First-principles data

With HSE06-D3(BJ)//r2SCAN+rVV10, we obtain for the etch step *TiF2 + HCl(g) → *TiF2-Cl + H (on 1 F) (HCl splitting its H-Cl bond) on fluorinated anatase TiO2(101), with 5.2 terminal F and 5.2 bridging F per nm² (1.16 nm² cell) (remark: not checked against measurements; other bonds change too; the product isn't quite the equation's) an energy change on forming the product from the separated reactants of -0.03 eV.

With RPBE//rev-vdW-DF2, we obtain for the reaction Al(C2H5)3Cl* + TiCpCl2* → Ti(C2H5)CpCl2* + Al(C2H5)2Cl* on Al-terminated γ-TiAl(110) (remark: this method puts whole depositions too far uphill; may include the slab's own magnetism) a ΔE_r (each adsorbed species calculated separately) of 0.71 eV.

With optB88-vdW//rev-vdW-DF2, we obtain for the dissociation of adsorbed Ti(NH2)I4 into adsorbed Ti(NH2)I3 and I on the N/Ti-terminated TiN(100) surface (remark: this method puts whole depositions too far uphill) a ΔE_r (each adsorbed species calculated separately) of -1.11 eV.

Calculations on the reaction H(g) + H* → H2(g) (abstraction by a radical) at a surface Si atom on H-passivated Si(001)-(2×1) with −3.0% biaxial in-plane strain (2.22 nm² cell) with rev-vdW-DF2//r2SCAN+rVV10 (remark: not checked against measurements) yield an E(separated products) − E(separated reactants) of -1.26 eV, a reaction energy excluding product desorption (separated reactants to adsorbed products) of -1.31 eV and a desorption energy of the gas-phase product of 0.05 eV.

Calculations on detachment of NH from surface-bound Hf(NH), with both NH and Hf staying adsorbed, on Hf/N-terminated HfN(100) with optB88-vdW//rev-vdW-DF2 (remark: this method puts whole depositions too far uphill; the program warned about an electronic state) yield a ΔE_r (each adsorbed species calculated separately) of 2.03 eV.

Calculations on the reaction [C2F3O2]* + HfCl4 → Cl* + [C2F3O2]HfCl3* at a full inhibitor layer of CF3COOH (bound by CF3COOH → C2O2F3* + ½ H2; 6.1 per nm²) on bare (111) face of copper (1.48 nm² cell) with rev-vdW-DF2//r2SCAN+rVV10 (remark: not checked against measurements; a chelated product may be lower) yield an adsorbed-product state energy with respect to the isolated reactants of -0.04 eV.

With HSE06-D3(BJ)//r2SCAN+rVV10, we obtain for the reaction SiH2(g) → SiH2* (addition to dangling bonds; the Si atom bridges the two sites) at an atom of a step's edge and the lower terrace's nearest (bare Si and bare C) on 4H-polytype SiC, (000-1) surface with bilayer steps, remaining dangling bonds terminated by H (2.62 nm² cell) (remark: not checked against measurements; a structure isn't fully relaxed) an E(product) − E(separated reactants) of -5.71 eV.

Calculations on the loss of one F atom from adsorbed SiFCH3 to the Ru(0001) surface, leaving SiCH3* and F* with rev-vdW-DF2 (remark: not checked against measurements) yield a ΔE_r (each adsorbed species calculated separately) of 0.48 eV.

With RPBE//rev-vdW-DF2, we obtain for SiH3SiHSiH3* dissociation to SiH3SiH* + SiH3* on Si-terminated MoSi2(112) (tetragonal phase) (remark: not checked against measurements) a ΔE_r (each adsorbed species calculated separately) of -0.41 eV.

Calculations on cleavage of hydrogen from surface-bound CH3NCH, with CH2NCH and H both staying adsorbed, on θ-CuAl2(001) terminated by aluminum with RPBE//rev-vdW-DF2 (remark: not checked against measurements) yield a ΔE_r (each adsorbed species calculated separately) of 0.39 eV.

With RPBE//rev-vdW-DF2, we obtain for the formation of ring-opened BBB* from cyclo[BBB]* on iridium (211) (remark: not checked against measurements) a ΔE_r (each adsorbed species calculated separately) of -0.67 eV.

Calculations on dissociation of adsorbed HCl into Cl* and H* on Mo(110) at a Cl precoverage of 5.3 nm⁻² (1.12 nm² cell) with RPBE//rev-vdW-DF2 (remark: not checked against measurements; an adsorbed state may be short-lived; the layer rearranges into a higher form than its reference, and a lower one may exist) yield a ΔE_r (each adsorbed species calculated separately) of -1.67 eV.

Calculations on the reaction Si-O + H2O → Si-OH + H-O of one molecule with one Si-O bond in reduced-density amorphous SiO2 (at one 1.61 Å bond picked as typical, with the attacked Si bonded to 4 O, and the leaving O to 2 Si at an angle of 146° to the bond) with PBE0-D3(BJ) on r2SCAN+rVV10 geometries (remark: the same calculation in r2SCAN+rVV10 missed its lab check on reaction energies; the glass is a bond-switching model) yield a net reaction energy E_rxn (reference: molecule in vacuum and empty glass matrix, negative values favorable) of 0.45 eV.

Calculations on the formation of N(CH3)2* and SiCl* from SiClN(CH3)2* on (021)-oriented C49-TiSi2 with silicon termination (axis convention a < c < b) with r2SCAN+rVV10//rev-vdW-DF2 (remark: not checked against measurements) yield a ΔE_r (each adsorbed species calculated separately) of -0.44 eV.

Calculations on the step NH3* + F* → NH2* + HF* on Al3Ti(110) with Al termination with r2SCAN+rVV10//rev-vdW-DF2 (remark: not checked against measurements) yield a ΔE_r (each adsorbed species calculated separately) of 1.09 eV.

With optB88-vdW//rev-vdW-DF2, we obtain for the dissociation of adsorbed CH2OH into adsorbed HCHO and H on the Al/Co-terminated CoAl(110) surface (remark: not checked against measurements) a ΔE_r (each adsorbed species calculated separately) of -0.92 eV.